{"compound": "InAs (F-43m) with N on 6.25% of the As sites (1.1×10²¹ cm⁻³)", "system": "periodic array of neutral dopants, at the undoped r2SCAN+rVV10 lattice, no spin-orbit coupling", "method": "TASK on r²SCAN geometries", "remark": "not checked against measurements", "dopant-induced shift of the lowest CBM sublevel [eV]": -0.568, "unfolded spectral weight of the lowest component of the split conduction band minimum [%]": 83, "doping-induced energy shift of the second level from the bottom of the split CB edge manifold [eV]": 1.879, "unfolded spectral weight of the second-lowest component of the split conduction band minimum [%]": 14}
{"compound": "AlN (P63mc) at a doping level of 3.0×10²¹ cm⁻³ (6.25% substitution of N by Te)", "system": "periodic array of neutral dopants, at the undoped r2SCAN lattice, no spin-orbit coupling", "method": "TASK on r²SCAN geometries", "remark": "not checked against measurements; the structure may be peculiar to so small a cell; the conduction band edge is ill-defined", "shift due to doping of the lowest-lying minority-spin state of the split conduction band minimum (CBM) [eV]": -1.173, "share of the minority-spin CBM spectral weight carried by the lowest split level [%]": 32, "doping-induced conduction-band-edge shift ΔEc for the second-lowest split component (minority spin) [eV]": 0.583, "spectral weight of the second-lowest-energy component of the split conduction band minimum in the minority-spin channel [%]": 48}
{"compound": "AlN (P63mc) with Si on 2.78% of the Al sites (1.3×10²¹ cm⁻³)", "system": "periodic array of neutral dopants, at the undoped r2SCAN lattice, site symmetry m, no spin-orbit coupling", "method": "LAK on r²SCAN geometries", "remark": "not checked against measurements; another form is close in energy, and other methods may prefer it", "shift ΔE of the lowest CBM-derived majority-spin level upon doping [eV]": -1.195, "share of spectral weight held by the lowest level resulting from the splitting of the majority-spin CBM [%]": 16, "doping-induced shift of the second-lowest sublevel of the split conduction band edge (majority spin) [eV]": 0.024, "spectral weight of the second-lowest component of the split conduction band edge, spin majority [%]": 79}
{"compound": "ZnTe (F-43m) with Cl on 1.56% of the Te sites (2.8×10²⁰ cm⁻³)", "system": "periodic array of neutral dopants, at the undoped r2SCAN+rVV10 lattice, no spin-orbit coupling", "method": "LAK on r²SCAN geometries", "remark": "not checked against measurements; the conduction band edge is ill-defined", "dopant-induced shift of the lowest CBM sublevel [eV]": -0.273, "unfolded spectral weight of the lowest component of the split conduction band minimum [%]": 48, "doping-induced energy shift of the second level from the bottom of the split CB edge manifold [eV]": 0.106, "unfolded spectral weight of the second-lowest component of the split conduction band minimum [%]": 46}